Computed values

DFT (PBE) predicts that TiYAl2O6 (space group R32) (remark: doubtful: it includes the strain energy of another functional's geometry) has an E_form of -2.91 eV atom⁻¹.
r2SCAN meta-GGA gives MoWN2 (space group P3m1) an E_form of -0.37 eV atom⁻¹.